Within r2SCAN meta-GGA, an In atom (bonded to 5 O; 3.66 Å from the defect) at an O vacancy holding two H (charge 0; as two H on metals; the missing O was bonded to 2 In and 2 Zn; nearest metals In at 2.0 Å, Zn at 2.2 Å, In at 2.3 Å, Zn at 2.5 Å and Zn at 3.5 Å) in amorphous InGaZnO4 of low density (5.53 g/cm³) (remark: such values missed their lab check, which had only other elements; a learned potential made the glass) is found to have a nuclear quadrupole interaction constant C_Q(¹¹⁵In) of 230 MHz and an EFG asymmetry parameter η of 0.83.